Q: What does r2SCAN+rVV10//rev-vdW-DF2 give for gaseous Mg2(C8H11N2)2(tBu)2 in the saturated vapor over solid Mg2(C8H11N2)2(tBu)2 (C8H11N2 has SMILES CC(C)N=Cc1ccc[n-]1) (molecular crystal, space group P-1, 1 formula unit per primitive cell) (remark: the same calculation in rev-vdW-DF2 missed its lab check on differences between like compounds; melting and decomposition are ignored)?
A: The gas-phase mole fraction at the 1 Torr saturation temperature is 0.24.

Q: What does r²SCAN give for an O atom (bonded to 2 In and 2 Zn; 3.88 Å from the defect) at interstitial H (charge +1; as a hydroxyl; nearest metals Zn at 2.2 Å, Zn at 2.3 Å, Zn at 2.5 Å, Zn at 2.7 Å and Zn at 2.7 Å) in amorphous indium zinc oxide with an atomic In:Zn ratio of 1:3 (remark: such values missed their lab check; a learned potential made the glass)?
A: The C_Q (e²qQ/h) of ¹⁷O is -3.18 MHz and the EFG asymmetry parameter η is 0.56.

Task: estimate the r²SCAN result for an O atom (bonded to 3 In; 1.57 Å from the defect) at interstitial H (charge -1; as a hydroxyl; nearest metals Ga at 2.3 Å, In at 2.5 Å, Ga at 2.5 Å, In at 2.6 Å and In at 2.9 Å) in amorphous In-Ga-Zn-O (In:Ga:Zn = 3:2:1) (remark: such values missed their lab check; a learned potential made the glass; metals trap two of the electrons, and in HSE06 such forms are almost never as stable as charge +1; includes a lasting rearrangement of the glass).
Answer: C_Q (e²qQ/h) of ¹⁷O 3.85 MHz and EFG asymmetry parameter η 0.46

Q: What does optB88-vdW//rev-vdW-DF2 give for the reaction SiCl* + H* → HCl* + Si* on Ni/Si-terminated NiSi(010) (axes b < a < c) (remark: not checked against measurements)?
A: The reaction energy with each species adsorbed separately is 1.63 eV.

Q: What does PBEsol on HSE06 geometries give for nitrogen substituting for oxygen next to indium substituting for hafnium in monoclinic HfO2 (P2_1/c) (charge +3, spin 1/2, on the O site with 3 Hf at a mean 2.08 Å, about C1 symmetry)?
A: The combined contribution of all hafnium atoms to the net spin magnetisation is 0.03 electrons, the combined contribution of all indium atoms to the net spin magnetisation is 0.00 electrons, the combined contribution of all nitrogen atoms to the net spin magnetisation is 0.59 electrons and the combined contribution of all oxygen atoms to the net spin magnetisation is 0.38 electrons.

Task: estimate the optB88-vdW//rev-vdW-DF2 result for an adlayer of Me-amd on Al/Cu-terminated θ-CuAl2(101) (1.88 nm² cell, Me-amd: N,N'-dimethylacetamidinate) (remark: not checked against measurements).
Answer: adlayer formation energy per adsorbate at 0.5 nm⁻², from CH4(g), NH3(g) and H2(g) 2.65 eV, adlayer formation energy per adsorbate at 1.1 nm⁻², from CH4(g), NH3(g) and H2(g) 2.65 eV, adlayer formation energy per adsorbate at 2.1 nm⁻², from CH4(g), NH3(g) and H2(g) 2.67 eV, adlayer formation energy per adsorbate at 2.7 nm⁻², from CH4(g), NH3(g) and H2(g) 2.78 eV and adlayer formation energy per adsorbate at 3.2 nm⁻², from CH4(g), NH3(g) and H2(g) 2.86 eV

Task: estimate the harmonic transition-state theory on r2SCAN+rVV10//rev-vdW-DF2 result for the reaction Mo(PhEt)2* → Mo(PhEt)* + PhEt* on Mo(110) precovered with 4.6 NH per nm² (1.75 nm² cell, PhEt: ethylbenzene) (remark: the same calculation in rev-vdW-DF2 missed its lab check on clean surfaces' barriers; the path may rise further; any barrier to entering the layer is left out; only an estimate, as no saddle converged; may be too fast, as any rise to the separated fragments isn't counted).
Answer: log10 of the unblocked reaction probability per gas-surface encounter at 300 °C (no blocking by the layer) -1.0

Task: estimate the optB86b-vdW on r2SCAN geometries result for vacancy-mediated antimony diffusion in ZrC (Fm-3m) (on Zr's site, paired with a vacancy of Zr) (remark: the same calculation in r2SCAN missed its lab check; a lower path may be missing).
Answer: diffusion activation energy at constant vacancy concentration 2.63 eV